Calculated properties

Within PET-OMat-S (machine-learned potential), trigonal YbMg2Sb2 (ytterbium magnesium antimonide) (P-3m1, no. 164) ((0001) plane strained biaxially by -1.5%) (remark: doubtful: it relaxed to a cell whose proportions differ from the given one's by over 8%) is found to have a lowest optical phonon at the zone centre (negative if imaginary) of 86.00 cm⁻¹.

tetragonal K2InGaSe4 (potassium indium gallium selenide) (I-42m, no. 121) was studied in DFT-LDA, where its lowest optical phonon at the zone centre (negative if imaginary) equals 69.83 cm⁻¹.

tetragonal Cs2HgF4 (cesium mercury fluoride) (I4/mmm, no. 139) ((001) plane strained biaxially by -1.5%) was studied in DFT-LDA, where its lowest optical phonon at the zone centre (negative if imaginary) equals 49.44 cm⁻¹ and its mean electronic relative permittivity equals 2.932.

orthorhombic InGa2Sb3 (indium gallium antimonide) (C222, no. 21) was studied in PET-OMat-S+D3(BJ) (machine-learned potential), where its lowest optical phonon at the zone centre (negative if imaginary) equals 36.20 cm⁻¹.

Within PET-OMat-S+D3(BJ) (machine-learned potential), monoclinic Sn3HfS3Se5 (Pm, no. 6) is found to have a lowest optical phonon at the zone centre (negative if imaginary) of 22.76 cm⁻¹.

AlB2-type TaB2 (P6/mmm) was studied in WC, where its lowest optical phonon at the zone centre (negative if imaginary) equals 409.2 cm⁻¹.

Within MACE-MPA-0 (machine-learned potential), tetragonal intermetallic Ta3W2Pt5 (P4/mmm, no. 123) is found to have a lowest optical phonon at the zone centre (negative if imaginary) of 43.00 cm⁻¹.

Within GGA-PBEsol, monoclinic InAg7Se4 (indium silver selenide) (C2/m, no. 12) is found to have a lowest optical phonon at the zone centre (negative if imaginary) of -25.34 cm⁻¹.

Within PBE+D3, Se (P3121) is found to have a lowest optical phonon at the zone centre (negative if imaginary) of 117.7 cm⁻¹.

Within PBE+D3(BJ), trigonal GaInPSb (P3m1, no. 156) is found to have a lowest optical phonon at the zone centre (negative if imaginary) of 42.12 cm⁻¹.

GeSi5C5Sn (R3) was studied in PET-OMAD-S (machine-learned potential), where its lowest optical phonon at the zone centre (negative if imaginary) equals 140.4 cm⁻¹.

Within PW91, tetragonal CdHgTe2 (cadmium mercury telluride) (P-4m2, no. 115) (+2% uniaxial strain parallel to [100]) is found to have a lowest optical phonon at the zone centre (negative if imaginary) of 21.24 cm⁻¹.

Within optB88-vdW, tetragonal TiWTe8 (titanium tungsten telluride) (P422, no. 89) is found to have a lowest optical phonon at the zone centre (negative if imaginary) of 18.31 cm⁻¹.

Within GGA-PBEsol, a two-dimensional crystal of niobium diselenide (biaxial strain ε∥ = +1.2%) is found to have a lowest optical phonon at the zone centre (negative if imaginary) of 121.2 cm⁻¹.

Within PET-OMat-S (machine-learned potential), tetragonal intermetallic NiGa4 (I4/mmm, no. 139) is found to have a lowest optical phonon at the zone centre (negative if imaginary) of 67.54 cm⁻¹.

trigonal LuBiIn2O6 (lutetium bismuth indium oxide) (P-3m1, no. 164) was studied in MACE-MPA-0 (machine-learned potential), where its lowest optical phonon at the zone centre (negative if imaginary) equals 43.55 cm⁻¹.

Within MACE-MPA-0 (machine-learned potential), orthorhombic HfWC (hafnium tungsten carbide) (Pnma, no. 62) is found to have a lowest optical phonon at the zone centre (negative if imaginary) of 48.46 cm⁻¹.

LiBaBi (P-6m2) was studied in MACE-MPA-0 (machine-learned potential), where its lowest optical phonon at the zone centre (negative if imaginary) equals 51.80 cm⁻¹.

tetragonal tungsten disilicide (-2.4% uniaxial strain parallel to [001]) was studied in GGA-PBE, where its lowest optical phonon at the zone centre (negative if imaginary) equals 254.1 cm⁻¹.

KNaCl2 (P-3m1) was studied in GGA-PBE, where its lowest optical phonon at the zone centre (negative if imaginary) equals 91.81 cm⁻¹ and its mean electronic relative permittivity equals 2.396.

orthorhombic intermetallic ThAl (Cmcm, no. 63) was studied in r²SCAN, where its lowest optical phonon at the zone centre (negative if imaginary) equals 83.60 cm⁻¹.

Within optB88-vdW, 1T-hafnium diselenide (P-3m1, no. 164) ((0001) plane strained biaxially by +3%) is found to have a lowest optical phonon at the zone centre (negative if imaginary) of 85.96 cm⁻¹.

Within GGA-PBEsol, rhombohedral PbHgTe2 (lead mercury telluride) (R-3m, no. 166) is found to have a lowest optical phonon at the zone centre (negative if imaginary) of 51.70 cm⁻¹.

Hg3Al2S6 (R3) was studied in SevenNet-l3i5 (machine-learned potential), where its lowest optical phonon at the zone centre (negative if imaginary) equals 23.35 cm⁻¹.